Simulation summary

| crystal | space group | functional | magnetic moment per atom [μB per atom] |
|---|---|---|---|
| Ag2WS4 | I-42m | vdW-DF-cx | 0.0 |
| Bi4InLa2 | P-4m2 | r2SCAN+rVV10 | 0.0 |